First-principles data

4H-SiC covered by a-P2Sr2O7
functional: r2SCAN with hybrid band edges
remark: a learned potential made the glass
hole barrier height: 2.52 eV

Fm-3m CoSi2(110) on P-4m2 Si3Ge(112) [diamond structure (110)]
functional: r2SCAN+rVV10
remark: this method failed a lab check: work of separation
work of separation: 3.01 J/m²

YGe(111)/CaO(100) interface
functional: r2SCAN+rVV10
remark: this method failed a lab check: work of separation
work of separation: 0.871 J/m²

monolayer MoSe2 on IrTe2
functional: r2SCAN+rVV10 with HSE06 band edges
remark: this method failed a lab check: a barrier's change between two contacts, against spectra
n-type SBH: 0.973 eV
p-type SBH: 0.832 eV

Fm-3m Pt(111) on P-421m AgYTe2(001), fit 2
functional: r2SCAN+rVV10
shortest distance across the interface: 2.63 Å
interface dipole potential: 1.52 eV

chalcopyrite zinc tin phosphide in I-42d
functional: r2SCAN
G: 44 GPa
E: 109 GPa

Pd(001) on Nb2O5(100) (B-type pentoxide structure)
functional: r2SCAN+rVV10
interfacial spacing d: 1.75 Å

SrTl(100)/t-ZrO2(100) interface, lattice match 2
functional: r2SCAN+rVV10
shortest distance across the interface: 2.36 Å
interface dipole potential: 0.596 eV

SnO/SnSe2 van der Waals heterostructure
functional: r2SCAN+rVV10 with HSE06 band edges
barrier height for electrons going from SnSe2 to SnO: 2.81 eV

I-42d CaGeN2(001) on Fm-3m BaO(100)
functional: r2SCAN+rVV10 with HSE06 band edges
barrier height for holes going from CaGeN2 to BaO: 0.872 eV
barrier height for electrons going from BaO to CaGeN2: 1.65 eV

Pm-3m BaSnO3(100) on P63/mmc WSe2(0001)
functional: r2SCAN+rVV10 with HSE06 band edges
barrier height for holes going from BaSnO3 to WSe2: -1.22 eV
barrier height for electrons going from WSe2 to BaSnO3: -0.0529 eV

Fm-3m Al(100) on P-4m2 AlInP2(001) [zincblende (100)], fit 4
functional: r2SCAN+rVV10
shortest distance across the interface: 2.53 Å
interface dipole potential: 0.179 eV